{"formula": "zinc-blende BeTe (110)/cubic CdS (110) interface", "xc": "r²SCAN+rVV10", "ideal work of separation (W_sep) [J m-2]": 1.30, "shortest interatomic distance across the interface [Å]": 2.08, "interface dipole barrier [eV]": 0.135}
{"formula": "cubic LiI (100)/α-Li3N (10-10) interface", "xc": "r²SCAN+rVV10", "ideal work of separation (W_sep) [J m-2]": 0.221, "shortest interatomic distance across the interface [Å]": 2.92, "interface dipole barrier [eV]": -0.142}
{"formula": "cubic HfC (100)/tetragonal Si3Ge (112) [diamond structure (110)] interface", "xc": "r²SCAN+rVV10", "remark": "this method failed a lab check: work of separation", "ideal work of separation (W_sep) [J m-2]": 2.04}
{"formula": "trigonal Ta2C (10-10)/cubic BAs (110) interface", "xc": "r²SCAN+rVV10", "remark": "this method failed a lab check: work of separation", "ideal work of separation (W_sep) [J m-2]": 3.33}
{"formula": "Mo(110) on CaWO4(112) (scheelite structure)", "xc": "r²SCAN+rVV10", "remark": "this method failed a lab check: a work of adhesion's change between two substrates", "separation work [J m-2]": 1.24, "work of adhesion (lesser of the work of separation and twice the metal surface energy) [J m-2]": 1.24, "Young contact angle θY [deg]": 129}
{"formula": "cubic CaF2 (110)/orthorhombic Ge2ON2 (110) interface", "xc": "r²SCAN+rVV10", "ideal work of separation (W_sep) [J m-2]": 1.24, "shortest interatomic distance across the interface [Å]": 1.78, "interface dipole barrier [eV]": -2.02}
{"formula": "Fm-3m YN(100) on R-3m MgCN2(01-12)", "xc": "r²SCAN+rVV10", "ideal work of separation (W_sep) [J m-2]": 0.477, "shortest interatomic distance across the interface [Å]": 2.71, "interface dipole barrier [eV]": 0.170}
{"formula": "cubic TiN (100)/cubic Ir (100) interface", "xc": "r²SCAN+rVV10", "ideal work of separation (W_sep) [J m-2]": 3.23, "shortest interatomic distance across the interface [Å]": 2.15, "contact potential difference Φ(TiN) − Φ(Ir) [eV]": -2.91}
{"formula": "hexagonal LaGa2 (0001)/cubic YMg (110) interface, fit 2", "xc": "r²SCAN+rVV10", "ideal work of separation (W_sep) [J m-2]": 2.51, "shortest interatomic distance across the interface [Å]": 2.80, "contact potential difference Φ(LaGa2) − Φ(YMg) [eV]": 0.529}
{"formula": "cubic CaF2 (110)/tetragonal Cu2CdSnS4 (001) interface", "xc": "r²SCAN+rVV10", "ideal work of separation (W_sep) [J m-2]": 0.412, "shortest interatomic distance across the interface [Å]": 2.21, "interface dipole barrier [eV]": -0.957}
{"formula": "monoclinic Nb2Se (100)/stannite Cu2CdSnTe4 (101) interface", "xc": "r²SCAN+rVV10", "remark": "this method failed a lab check: work of separation", "ideal work of separation (W_sep) [J m-2]": 1.29}
{"formula": "bcc Cs (110)/rhombohedral Bi (0001) interface", "xc": "r²SCAN+rVV10", "ideal work of separation (W_sep) [J m-2]": 0.586, "shortest interatomic distance across the interface [Å]": 3.70, "contact potential difference Φ(Cs) − Φ(Bi) [eV]": -1.98}
{"formula": "hexagonal Ru (0001)/1:2 ordered perovskite Ba3MgNb2O9 (11-20) interface", "xc": "r²SCAN+rVV10", "remark": "this method failed a lab check: work of separation", "ideal work of separation (W_sep) [J m-2]": 1.47}
{"formula": "Fm-3m TiN(100) on Pm-3m MgAu(100)", "xc": "r²SCAN+rVV10", "ideal work of separation (W_sep) [J m-2]": 1.42, "shortest interatomic distance across the interface [Å]": 2.81, "contact potential difference Φ(TiN) − Φ(MgAu) [eV]": -1.96}
{"formula": "P-3m1 PtSe2(0001) on P-3m1 MgO2H2(0001)", "xc": "r²SCAN+rVV10", "remark": "this method failed a lab check: work of separation", "ideal work of separation (W_sep) [J m-2]": 0.265}
{"formula": "Ir(001) on La2SiO5(100) (X1 oxyorthosilicate structure)", "xc": "r²SCAN+rVV10", "remark": "this method failed a lab check: a work of adhesion's change between two substrates", "separation work [J m-2]": 1.50, "work of adhesion (lesser of the work of separation and twice the metal surface energy) [J m-2]": 1.50, "Young contact angle θY [deg]": 125}